Computed values

| crystal | space group | case | theory | remark | result |
|---|---|---|---|---|---|
| gaseous In(O2CH) | - | name: (formato)indium | ωB97M-V without VV10//ωB97X-D3(BJ) | not checked against measurements | electronic contribution to the mean static polarizability 8.83 Å^3 |
| cyclo[CCCCHCHCH]_ad → CCHCHCHCC_ad on the (10$\bar{1}$5) surface of Ru | - | - | rev-vdW-DF2 | not checked against measurements | Δ$_{r}$E for separately adsorbed species -1.06 eV |
| non-crystalline In$_{2}$O$_{3}$ | - | O atom (neighbours In at 2.12 Å (which has 6 O), In at 2.12 Å (5 O), In at 2.19 Å (5 O)), defect-free, quenched sample 1, 1 eV broadening, energy scale calibrated to ZnO's measured peak | r2SCAN with half a core hole | such values missed their lab check; a learned potential made the glass | O K-edge onset energy (σ = 0.25 Mb) 531.10 eV; O K-edge XAS intensity-weighted average energy (IWAE, 528–548 eV) 538.12 eV; E$_{peak}$ (O K-edge XAS, peak 1 of 2) 533.6 eV; absorption peak position E$_{peak}$ at the O K edge (peak 2 of 2) 538.6 eV |
| amorphous oxide of Ga and Zn in the atomic ratio 2:1 | - | Ga atom (neighbours O at 1.83, 1.84, 1.84 and 1.88 Å; nearest metal Ga at 3.17 Å), defect-free, quenched sample 2 | r2SCAN ΔSCF | not checked against measurements; a learned potential made the glass | Ga 2p XPS binding energy shift vs. the mean over Ga atoms in the defect-free film 0.27 eV |
| Al | Fm$\bar{3}$m | Ti-F complex (substitutional Ti and off-center substitutional F on two Al sites), 108-site supercell, 3.52 Å apart, on lattice sites 3.99 Å apart, sharing 2 host neighbours, F beside 3 Al | r²SCAN | - | minimum F-Al distance 1.89 angstrom; F off-site displacement 1.50 angstrom |
| the CsCl-type NiAl(110) / 6 atomic planes of Ta-terminated anti-CdI2-type Ta2N(0001) / CsCl-type NiAl(110) junction | - | listed from the bottom up, matched at 8:11:8 surface cells, strained by up to 3.2%, each crystal's close-packed rows turned from the last one's by 8° then 8° | r²SCAN | an idealized interface | d$_{interlayer}$ (Ta$_{2}$N/top NiAl) 2.29 angstrom; shortest interfacial N-Al distance, Ta$_{2}$N to top NiAl 3.62 angstrom; shortest interfacial N-Ni distance, Ta$_{2}$N to top NiAl 3.44 angstrom; shortest interfacial Ta-Al distance, Ta$_{2}$N to top NiAl 2.63 angstrom; shortest interfacial Ta-Ni distance, Ta$_{2}$N to top NiAl 2.50 angstrom |
| an O vacancy holding one H in amorphous Ga-Zn oxide (Ga:Zn = 1:5) | - | charge 0, with H bonded to Ga at 1.58 Å, Zn at 1.76 Å, and 2.44 Å from the nearest O | r²SCAN | a learned potential made the glass | Bader charge of H -0.45 e |
| a-InGaZnO$_{4}$ at a low density of 5.53 g/cm³ | - | O atom (bonded to 3 In; 3.72 Å from the defect) at interstitial H (charge -1; as a hydroxyl; nearest metals Zn at 2.4 Å, Zn at 2.4 Å, Ga at 2.5 Å, In at 2.9 Å and Ga at 2.9 Å) | r²SCAN | not checked against measurements; a learned potential made the glass; metals trap two of the electrons, and in HSE06 such forms are almost never as stable as charge +1; includes a lasting rearrangement of the glass; without the cell's charged background, about 0.2 eV higher per unit of positive charge; with the core hole its sign may differ | O 1s BE shift (initial state only) vs. mean O BE of the defect-free film -0.38 eV; initial-state oxygen 1s core-electron binding energy minus that of the same atom without the defect 0.03 eV |
| aqueous cleavage of the Sn-O bond of Sn(OH)3-OSn(OH)2CH3 (a cluster model of a tin-oxo resist) by F⁻ | - | 3 further explicit waters, etchant at 1 mol/L, a path on which the metal first binds the new group | ωB97M-V/SMD//B3LYP-D4 | this method missed its lab check; the change with temperature is unreliable; the metal has fewer neighbors than in many solids, so may react far more easily than its film; the metal may hold too few waters; ωB97M-V's barriers on metals are below measured ones; forms with a further bridge, which can be much lower, were left out | activation free energy at 80 °C (largest rise from the reactants or any earlier minimum) 51.5 kJ/mol; log10 of the pseudo-first-order Eyring rate constant per bond in s⁻¹ at 80 °C and 1 mol/L etchant 5.3 |
| aqueous cleavage of the Si-H bond of Si(NH2)3-H (a cluster model of hydrogen-rich nitride or polysilazane) by OH⁻ | - | 3 further explicit waters, etchant at 1 mol/L, associative path | PBE0-D3(BJ)/SMD//B3LYP-D4 | this method missed its lab check | ΔG(separated reactants → product complex) at 25 °C -69.3 kJ/mol |
| gaseous IrCl(CO)3⁺ | - | doublet, cation of: tricarbonylchloroiridium | ωB97X-D3(BJ) | - | largest angle subtended at Ir by C and Cl 159 deg |
| nitrogen substituting for oxygen in amorphous indium gallium oxide with In:Ga = 1:5 | - | at an O site originally bonded to Ga at 1.89 Å, Ga at 1.93 Å, Ga at 2.06 Å, Ga at 2.28 Å | HSE06 | a learned potential made the glass; not checked against measurements, and a related check on crystals missed; a single hole may be bound too weakly; one site in one model; includes a lasting rearrangement of the glass | (+1/0) defect level below the bottom of the conduction band 1.51 eV; (+1/0) defect level above the top of the valence band 1.64 eV |
| O at the Σ17 (410)[001] symmetric tilt grain boundary in fcc Cu | - | interstitial, 1.26 solute atoms per nm² | r²SCAN | - | minimum O-Cu distance 1.94 angstrom; Bader charge of the O solute -1.16 e; GB expansion along the plane normal, referenced to the clean GB 0.09 angstrom |
| reaction Ta((CH3)3CN)(N(CH3)2)(NH3)* → Ta((CH3)3CN)(HN(CH3)2)(NH2)* on N-terminated ε-TaN(10-11) | - | - | RPBE//rev-vdW-DF2 | this method puts whole depositions too far uphill | Δ$_{r}$E for separately adsorbed species -0.25 eV |
| hcp-Os symmetric tilt GB, GB plane (10$\bar{1}$2), tilt axis [1$\bar{2}$10] | - | - | r²SCAN | - | r$_{void}$,max (void center to nearest nucleus) 1.91 angstrom |
| monoclinic ZrO2 | P21/c | N on O's site, in its lowest form at each charge | DD-r2SCAN | not checked against measurements | lowest principal value of the force dipole tensor at defect charge q = -1, Fermi level at the top of the valence band (positive when it dilates the crystal) 1.5 eV; intermediate principal value of the elastic dipole tensor (positive = expansive) for charge state -1, Fermi level at the VBM 1.9 eV; largest principal value of the elastic dipole tensor in charge state -1 with the Fermi level at the VBM (positive for lattice expansion) 6.6 eV |
| amorphous SiO$_{2}$ with 4.1 OH/nm² | - | reaction C4H12NSi* + H2O → C4H13NOSi + H* at a full inhibitor layer of bis(dimethylamino)dimethylsilane (bound by SiMe2(NMe2)2 + H* → SiC4H12N* + C2H7N; 2.1 per nm²), 1.45 nm² cell | optB88-vdW//r2SCAN+rVV10 | r2SCAN+rVV10 missed its lab check on layers' densities and losses; one patch of a glass that a learned potential made; the slab has a lower form | activation barrier from the adsorbed state 1.54 eV; E$_{TS}$ relative to the separated reactants 0.88 eV; ΔE$_{r}$ for forming the adsorbed products from the non-interacting reactants -0.09 eV; E(separated products) − E(separated reactants) 0.67 eV; desorption energy of the gaseous by-product 0.76 eV |
| the reaction Ti(NH2)CpCl* → Ti(NH2)(Cp)* + Cl* on N/Ti-terminated TiN(100) | - | - | RPBE//rev-vdW-DF2 | - | energy barrier for the surface reaction from the adsorbed initial state 0.72 eV |
| gaseous [BH2F]2 | - | - | PBE0-D3(BJ) | - | dipole moment μ 1.63 D; E$_{HOMO}$ -9.83 eV; calculated ΔE$_{HOMO}$-LUMO 9.41 eV; ZPE 137.5 kJ/mol; molar entropy under standard conditions of pressure, 298 K 281 J/(mol K); harmonic frequency of the mode with the highest IR intensity 1679 cm^-1 |
| S substituting for Al at the metastable form of the coincidence interface of IrAl(110) with O-terminated α-quartz SiO2(0001) | - | one solute atom per 1.27 nm², matched at 10:6 surface cells, rotated by 0°, SiO2 strained by 1.4% and -0.6% | r²SCAN | not checked against measurements; an idealized interface, with no sites tried inside the SiO2; the partner has distorted; the clean interface may be only metastable; the host has moments that may be an artifact; the solute relaxes over 1 Å off that site | segregation energy at the most stable site, relative to a substitutional site in bulk IrAl (negative = favorable segregation) -3.55 eV |
| NO adsorption on OH- and H-covered Si(100)-2×1, one OH and one H per dimer, all OH on the same side of the row | - | coverage 0.85 per nm², intact | r2SCAN+rVV10 | at best metastable, as a reacted form is lower in r2SCAN+rVV10 | E$_{def}$,surf 0.04 eV; ΔE$_{def}$ of the adsorbate 0.00 eV; E$_{int}$ between the deformed adsorbate and surface -0.28 eV; adsorption energy contribution from nonlocal vdW correlation -0.11 eV; ΔZPE_ads 0.03 eV; maximum harmonic frequency of the adsorbate 1946 cm^-1 |
| fluorine substituting for oxygen in amorphous indium zinc oxide with In:Zn = 1:3 | - | at an O site originally bonded to Zn at 1.95 Å, Zn at 1.98 Å, Zn at 2.01 Å, In at 2.22 Å | HISS | a learned potential made the glass; not checked against measurements; one site in one model | reaction energy for filling the oxygen vacancy with ½F$_{2}$ (charge state 0 → +1, Fermi level at the CBM, negative if favorable) -4.49 eV; reaction energy for filling the oxygen vacancy with ½F$_{2}$ (charge state +2 → +1, Fermi level at the CBM, negative if favorable) -6.20 eV |
| La$_{2}$Ni$_{3}$ | Cmce | r2SCAN structure, axes a < c < b | HSE06 + Boltzmann transport with a constant mean free path | the same calculation in r2SCAN missed its lab check; the mean Hall coefficient's sign depends on the scattering that is assumed | ordinary R$_{H}$ (B ∥ a, B → 0, 295 K) -0.959 ×10⁻¹⁰ m³/C; normal Hall coefficient at 295 K (low field along b, negative for n-type conduction) 2.58 ×10⁻¹⁰ m³/C; ordinary Hall resistivity per unit field ρ$_{H}$/B at 295 K for weak B along c (negative for electron-like conduction) -2.03 ×10⁻¹⁰ m³/C; direction-averaged ordinary low-field Hall coefficient R$_{H}$ at 295 K (negative for electrons) -0.137 ×10⁻¹⁰ m³/C |
| gaseous VH3 | - | name: vanadium trihydride | ωB97M-V//ωB97X-D3(BJ) | not checked against measurements; spin-contaminated | first vertical ionization energy 9.54 eV |
| W | Im$\bar{3}$m | under a constant hydrostatic pressure of 8 GPa, in tension along [100], other stresses relaxed, stress and strain counted from the hydrostatic state | r²SCAN | - | transverse strain perpendicular to the loading direction and to [010] at 15% tensile strain -4.5 %; transverse strain perpendicular to the loading direction and to [010] at 17.5% tensile strain -5.4 % |
| Ag⁻ formation from gaseous Ag(CO) by electron attachment with loss of neutral CO | - | - | PBE0-D3(BJ)//ωB97X-D3(BJ) | not checked against measurements | thermochemical threshold at 0 K -1.01 eV |
| Si-terminated CaF2-type NiSi$_{2}$(111) with randomly deposited, annealed Cl at a coverage of 4.0 atoms nm⁻² | - | mean of 2 samples, cut with its top layer 0.78 Å above the next (Ni) layer, 151 Å² surface cell | r²SCAN | the samples are probably one ordered structure | mean Si-Cl bond length between added atoms and substrate 2.07 angstrom |
| single H atom inserted into amorphous Ta$_{4}$N$_{5}$ | - | in one cell, at the most stable site, with nearby atoms Ta 2.01, Ta 2.24, Ta 2.31 Å away, without zero-point energy | r²SCAN | not checked against measurements; a learned potential made the glass | absorption energy per atom at the most stable site relative to H$_{2}$ gas -0.25 eV |
| β-Si$_{3}$N$_{4}$(0001) surface with OH and NH densities of 6.0 and 6.0 nm⁻², respectively | - | reaction O-H* + Ru(cymene)(chd) → O-Ru(chd)(cymene·H)* (Ru(cymene)(chd) = (1,3-cyclohexadiene)(p-cymene)ruthenium), 1.50 nm² cell | optB88-vdW//r2SCAN+rVV10 | not checked against measurements; the slab has a lower form | annealed-surface reaction energy, separated reactants to adsorbed products -0.36 eV |
| amorphous 1:3:2 indium-gallium-zinc oxide | - | Ga atom (bonded to 4 O; 2.39 Å from the defect) at interstitial H (charge +1; as a hydroxyl; nearest metals Ga at 2.4 Å, Ga at 2.5 Å, Ga at 2.5 Å, Ga at 2.7 Å and In at 3.2 Å) | HSE06 on r2SCAN geometries | such values missed their lab check; a learned potential made the glass | ⁷¹Ga quadrupole coupling constant (C_Q) -18.3 MHz |
| NiSi | Pnma | free-standing 0.6 nm diameter [010] nanowire, 8 atoms per repeat, as Ni4Si4 | r²SCAN | not checked against measurements | energy per atom relative to the bulk crystal at 0 K 1.073 eV/atom; excess energy normalized by the nominal surface area at 0 K 2.18 J m⁻² |
| trimethyl(pyrrolidino)silane adsorbed on amorphous Al2O3 with 7.2 OH per nm² | - | coverage 0.90 per nm², intact | rev-vdW-DF2//r2SCAN+rVV10 | not checked against measurements; one small patch, and a learned potential made the glass; the surface is metastable, as it has a lower form; a bond of the surface opens | adsorption energy (negative if bound) -1.07 eV |